compound	space group	system	method	result
cesium rubidium bismuth hydride (Cs$_3$RbBi$_4$H$_4$)	P1	-	HSE06	calculated band gap 0.70 eV
cesium cadmium sulfide (Cs$_2$CdS$_2$)	Ibam	P$_{\mathrm{S}}$, 1 out of 12	LDA	net spin moment of the cell 1 μB; largest spin moment on one atom 0.860 μB